DFT results

otherwise uncovered silicon (001) surface with 2×1 periodicity, reaction CH2CH(CH3)2* → H* + CH2C(CH3)2(g) (β-hydride elimination; the group's β H atom goes to a surface Si atom that is two bonds from its site) at the two atoms of one dimer (Si-CH2CH(CH3)2 and Si-H), slab model with a 2.36 nm² lateral cell | r2SCAN+rVV10 | transition-state interatomic distance of the H–Si bond made in the reaction 1.55 Å | transition-state interatomic distance of the C–H bond broken in the reaction 1.93 Å | transition-state interatomic distance of the Si–C bond broken in the reaction, smaller of two values 2.00 Å | TS bond length of the longer of the two Si–C bonds that are cleaved 3.02 Å | lower bound on the imaginary frequency of the transition state 404 cm^-1